Calculated properties

FrHo$_{5}$S$_{8}$ (C2/m) / r²SCAN+rVV10 / electron density-of-states effective mass: 0.85 m0 / CB effective density of states at 300 K: 2e+19 cm^-3 / energy distance from the lowest conduction band to the next: 0.43 eV / hole effective mass m$_{h}$*: 1.3 m0 / hole DOS mass m$_{dh}$: 2.1 m0 / valence band effective density of states N$_{v}$ at 300 K: 7.8e+19 cm^-3
Ba$_{6}$Mg$_{11}$F$_{34}$ (P$\bar{1}$) / r2SCAN / electron density-of-states effective mass: 0.52 m0 / CB effective density of states at 300 K: 9.4e+18 cm^-3 / energy distance from the lowest conduction band to the next: 1.04 eV / hole DOS mass m$_{dh}$: 19 m0 / valence band effective density of states N$_{v}$ at 300 K: 2.1e+21 cm^-3 / valence-band separation E$_{v1}$ − E$_{v2}$: 0.35 eV
ZnMn$_{4}$O$_{8}$ (R$\bar{3}$m) / r²SCAN+U / electron density-of-states effective mass: 12 m0 / CB effective density of states at 300 K: 1e+21 cm^-3 / energy offset of the next same-spin conduction band: 0.01 eV / hole effective mass m$_{h}$*: 1.5 m0 / hole DOS mass m$_{dh}$: 5.5 m0 / valence band effective density of states N$_{v}$ at 300 K: 3.2e+20 cm^-3
BaSrMgSe$_{3}$ (Pnma) / r²SCAN+rVV10 / electron density-of-states effective mass: 0.46 m0 / CB effective density of states at 300 K: 7.9e+18 cm^-3 / energy distance from the lowest conduction band to the next: 0.20 eV / hole effective mass m$_{h}$*: 1.1 m0 / hole DOS mass m$_{dh}$: 1.1 m0 / valence band effective density of states N$_{v}$ at 300 K: 3.1e+19 cm^-3
CsSbCl$_{4}$F$_{2}$ (P4$_{2}$/m) / r²SCAN+rVV10 / electron density-of-states effective mass: 0.74 m0 / CB effective density of states at 300 K: 1.6e+19 cm^-3 / energy distance from the lowest conduction band to the next: 0.81 eV / hole effective mass m$_{h}$*: 4.9 m0 / hole DOS mass m$_{dh}$: 10 m0 / valence band effective density of states N$_{v}$ at 300 K: 8.4e+20 cm^-3
NiMn$_{4}$O$_{8}$ (C2/m) / r²SCAN+U / electron density-of-states effective mass: 2.7 m0 / CB effective density of states at 300 K: 1.1e+20 cm^-3 / energy offset of the next same-spin conduction band: 0.08 eV / energy distance to the bottom of the conduction band of opposite spin: 0.76 eV / hole effective mass m$_{h}$*: 2.2 m0 / hole DOS mass m$_{dh}$: 2.4 m0
RaFeO$_{2}$Br (Cmcm) / r²SCAN+U / electron density-of-states effective mass: 4.0 m0 / CB effective density of states at 300 K: 2e+20 cm^-3 / energy offset of the next same-spin conduction band: 0.06 eV / hole effective mass m$_{h}$*: 1.7 m0 / hole DOS mass m$_{dh}$: 5.0 m0 / valence band effective density of states N$_{v}$ at 300 K: 2.8e+20 cm^-3
Bi2O2IBr (P4mm) / r²SCAN+rVV10 / electron density-of-states effective mass: 0.49 m0 / CB effective density of states at 300 K: 8.7e+18 cm^-3 / energy distance from the lowest conduction band to the next: 0.65 eV / hole effective mass m$_{h}$*: 0.81 m0 / hole DOS mass m$_{dh}$: 3.4 m0 / valence band effective density of states N$_{v}$ at 300 K: 1.6e+20 cm^-3
LiSn(CO$_{3}$)(PO$_{4}$) (P2$_{1}$/m) / r2SCAN / electron density-of-states effective mass: 0.76 m0 / CB effective density of states at 300 K: 1.7e+19 cm^-3 / energy distance from the lowest conduction band to the next: 0.84 eV / hole effective mass m$_{h}$*: 14 m0 / hole DOS mass m$_{dh}$: 20 m0 / valence band effective density of states N$_{v}$ at 300 K: 2.2e+21 cm^-3
K$_{2}$PbGeCl$_{6}$ (R3) / r²SCAN+rVV10 / electron density-of-states effective mass: 2.7 m0 / CB effective density of states at 300 K: 1.1e+20 cm^-3 / energy distance from the lowest conduction band to the next: 0.00 eV / hole effective mass m$_{h}$*: 0.66 m0 / hole DOS mass m$_{dh}$: 0.63 m0 / valence band effective density of states N$_{v}$ at 300 K: 1.2e+19 cm^-3
KBaYB$_{6}$O$_{12}$ (R3) / r2SCAN / electron density-of-states effective mass: 0.58 m0 / CB effective density of states at 300 K: 1.1e+19 cm^-3 / energy distance from the lowest conduction band to the next: 0.96 eV / hole effective mass m$_{h}$*: 9.5 m0 / hole DOS mass m$_{dh}$: 16 m0 / valence band effective density of states N$_{v}$ at 300 K: 1.6e+21 cm^-3
C$_{11}$H$_{9}$ClN$_{4}$OS$_{2}$ (P$\bar{1}$) / r²SCAN+rVV10 / electron density-of-states effective mass: 11 m0 / CB effective density of states at 300 K: 9.7e+20 cm^-3 / energy distance from the lowest conduction band to the next: 0.05 eV / hole effective mass m$_{h}$*: 2.8 m0 / hole DOS mass m$_{dh}$: 4.4 m0 / valence band effective density of states N$_{v}$ at 300 K: 2.3e+20 cm^-3
LiTaO$_{2}$F$_{2}$ (P2$_{1}$/c) / r2SCAN / electron density-of-states effective mass: 7.3 m0 / CB effective density of states at 300 K: 4.9e+20 cm^-3 / energy distance from the lowest conduction band to the next: 0.00 eV / hole effective mass m$_{h}$*: 7.0 m0 / hole DOS mass m$_{dh}$: 12 m0 / valence band effective density of states N$_{v}$ at 300 K: 1e+21 cm^-3
CrPaSiO$_{6}$ (P$\bar{3}$1c) / r²SCAN+U / electron density-of-states effective mass: 7.3 m0 / CB effective density of states at 300 K: 4.9e+20 cm^-3 / energy offset of the next same-spin conduction band: 0.03 eV / hole effective mass m$_{h}$*: 3.7 m0 / hole DOS mass m$_{dh}$: 5.8 m0 / valence band effective density of states N$_{v}$ at 300 K: 3.5e+20 cm^-3
Rb2AgInAs2 (Ibam) / r²SCAN+rVV10 / electron density-of-states effective mass: 0.12 m0 / CB effective density of states at 300 K: 9.9e+17 cm^-3 / energy distance from the lowest conduction band to the next: 0.20 eV / hole effective mass m$_{h}$*: 0.69 m0 / hole DOS mass m$_{dh}$: 1.8 m0 / valence band effective density of states N$_{v}$ at 300 K: 6e+19 cm^-3
SmY$_{3}$V$_{4}$O$_{16}$ (C222) / r2SCAN / electron density-of-states effective mass: 1.2 m0 / CB effective density of states at 300 K: 3.3e+19 cm^-3 / energy distance from the lowest conduction band to the next: 0.35 eV / hole effective mass m$_{h}$*: 4.5 m0 / hole DOS mass m$_{dh}$: 6.2 m0 / valence band effective density of states N$_{v}$ at 300 K: 3.9e+20 cm^-3
Sr$_{3}$YCr$_{2}$O$_{8}$ (P1) / r²SCAN+U / electron density-of-states effective mass: 8.4 m0 / CB effective density of states at 300 K: 6.1e+20 cm^-3 / energy offset of the next same-spin conduction band: 1.67 eV / hole effective mass m$_{h}$*: 3.8 m0 / hole DOS mass m$_{dh}$: 8.3 m0 / valence band effective density of states N$_{v}$ at 300 K: 6e+20 cm^-3
CaMnO(BO$_{3}$) (Pnma) / r²SCAN+U / electron density-of-states effective mass: 2.7 m0 / CB effective density of states at 300 K: 1.1e+20 cm^-3 / energy offset of the next same-spin conduction band: 0.00 eV / energy distance to the bottom of the conduction band of opposite spin: 1.05 eV / hole effective mass m$_{h}$*: 2.3 m0 / hole DOS mass m$_{dh}$: 1.6 m0
cadmium gallium oxide spinel / r2SCAN / electron density-of-states effective mass: 0.24 m0 / CB effective density of states at 300 K: 2.9e+18 cm^-3 / energy distance from the lowest conduction band to the next: 4.21 eV / hole effective mass m$_{h}$*: 1.7 m0 / hole DOS mass m$_{dh}$: 13 m0 / valence band effective density of states N$_{v}$ at 300 K: 1.2e+21 cm^-3
Bi$_{2}$Se$_{3}$ (dibismuth triselenide) (R$\bar{3}$c) / r²SCAN+rVV10 / electron density-of-states effective mass: 1.2 m0 / CB effective density of states at 300 K: 3.4e+19 cm^-3 / energy distance from the lowest conduction band to the next: 0.46 eV / hole effective mass m$_{h}$*: 0.28 m0 / hole DOS mass m$_{dh}$: 0.43 m0 / valence band effective density of states N$_{v}$ at 300 K: 7.1e+18 cm^-3; vs expt.: Bi2Se3 (R-3m): hole mass 0.12 m_e
LiSn2BrCl4 (C2/m) / r²SCAN+rVV10 / electron density-of-states effective mass: 0.53 m0 / CB effective density of states at 300 K: 9.6e+18 cm^-3 / energy distance from the lowest conduction band to the next: 0.32 eV / hole effective mass m$_{h}$*: 1.5 m0 / hole DOS mass m$_{dh}$: 2.2 m0 / valence band effective density of states N$_{v}$ at 300 K: 8e+19 cm^-3
CaZrTeO$_{6}$ (P$\bar{3}$1c) / r2SCAN / electron density-of-states effective mass: 1.3 m0 / CB effective density of states at 300 K: 3.9e+19 cm^-3 / energy distance from the lowest conduction band to the next: 0.00 eV / hole effective mass m$_{h}$*: 6.6 m0 / hole DOS mass m$_{dh}$: 16 m0 / valence band effective density of states N$_{v}$ at 300 K: 1.6e+21 cm^-3
Ca$_{2}$TaWO$_{6}$ (R3) / r²SCAN+U / electron density-of-states effective mass: 1.5 m0 / CB effective density of states at 300 K: 4.8e+19 cm^-3 / energy offset of the next same-spin conduction band: 0.11 eV / hole effective mass m$_{h}$*: 3.2 m0 / hole DOS mass m$_{dh}$: 10 m0 / valence band effective density of states N$_{v}$ at 300 K: 8.2e+20 cm^-3
SrRhF$_{6}$ (Fm$\bar{3}$m) / r2SCAN / electron density-of-states effective mass: 31 m0 / CB effective density of states at 300 K: 4.3e+21 cm^-3 / energy offset of the next same-spin conduction band: 2.15 eV / hole effective mass m$_{h}$*: 11 m0 / hole DOS mass m$_{dh}$: 10 m0 / valence band effective density of states N$_{v}$ at 300 K: 8.3e+20 cm^-3
pyrochlore Am$_{2}$Hf$_{2}$O$_{7}$ / r2SCAN / electron density-of-states effective mass: 4.6 m0 / CB effective density of states at 300 K: 2.5e+20 cm^-3 / energy offset of the next same-spin conduction band: 0.05 eV / energy distance to the bottom of the conduction band of opposite spin: 1.63 eV / hole effective mass m$_{h}$*: 5.4 m0 / hole DOS mass m$_{dh}$: 8.2 m0
PaBr3Cl (Cmcm) / r²SCAN+rVV10 / electron density-of-states effective mass: 13 m0 / CB effective density of states at 300 K: 1.2e+21 cm^-3 / energy offset of the next same-spin conduction band: 0.10 eV / hole DOS mass m$_{dh}$: 31 m0 / valence band effective density of states N$_{v}$ at 300 K: 4.4e+21 cm^-3 / energy separation to the next valence band of the same spin: 1.97 eV
Pb$_{3}$MgCl$_{8}$ (R$\bar{3}$m) / r²SCAN+rVV10 / electron density-of-states effective mass: 1.8 m0 / CB effective density of states at 300 K: 5.9e+19 cm^-3 / energy distance from the lowest conduction band to the next: 0.47 eV / hole effective mass m$_{h}$*: 1.9 m0 / hole DOS mass m$_{dh}$: 4.5 m0 / valence band effective density of states N$_{v}$ at 300 K: 2.4e+20 cm^-3
Ba$_{4}$PbZr$_{3}$O$_{12}$ (Im$\bar{3}$m) / r2SCAN / electron density-of-states effective mass: 0.39 m0 / CB effective density of states at 300 K: 6.1e+18 cm^-3 / energy distance from the lowest conduction band to the next: 1.51 eV / hole effective mass m$_{h}$*: 2.1 m0 / hole DOS mass m$_{dh}$: 6.7 m0 / valence band effective density of states N$_{v}$ at 300 K: 4.4e+20 cm^-3
ordered LiSr$_{0.5}$Ca$_{0.5}$Cl$_{3}$ (R3) / r²SCAN+rVV10 / electron density-of-states effective mass: 0.47 m0 / CB effective density of states at 300 K: 8e+18 cm^-3 / energy distance from the lowest conduction band to the next: 0.64 eV / hole effective mass m$_{h}$*: 3.7 m0 / hole DOS mass m$_{dh}$: 4.3 m0 / valence band effective density of states N$_{v}$ at 300 K: 2.3e+20 cm^-3
Na$_{2}$PbZnF$_{8}$ (Cmmm) / r2SCAN / electron density-of-states effective mass: 1.1 m0 / CB effective density of states at 300 K: 2.7e+19 cm^-3 / energy distance from the lowest conduction band to the next: 4.34 eV / hole effective mass m$_{h}$*: 5.9 m0 / hole DOS mass m$_{dh}$: 13 m0 / valence band effective density of states N$_{v}$ at 300 K: 1.2e+21 cm^-3
Y$_{3}$GaO$_{6}$ (Cmc2$_{1}$) / r2SCAN / electron density-of-states effective mass: 0.49 m0 / CB effective density of states at 300 K: 8.6e+18 cm^-3 / energy distance from the lowest conduction band to the next: 0.85 eV / hole effective mass m$_{h}$*: 2.2 m0 / hole DOS mass m$_{dh}$: 4.7 m0 / valence band effective density of states N$_{v}$ at 300 K: 2.5e+20 cm^-3
C$_{10}$H$_{16}$N$_{2}$O$_{3}$S$_{4}$ (C2/c) / r²SCAN+rVV10 / electron density-of-states effective mass: 8.9 m0 / CB effective density of states at 300 K: 6.6e+20 cm^-3 / energy distance from the lowest conduction band to the next: 0.00 eV / hole effective mass m$_{h}$*: 24 m0 / hole DOS mass m$_{dh}$: 16 m0 / valence band effective density of states N$_{v}$ at 300 K: 1.6e+21 cm^-3